First-principles data

InFe2GaO6 (P-3m1, No. 164), +1.5% biaxial strain in the (10-10) plane by MACE-MPA-0 (machine-learned potential) → strain energy per atom 2.707 meV/atom, direction-averaged in-plane stress σ_ip (positive for tension) 2.447 GPa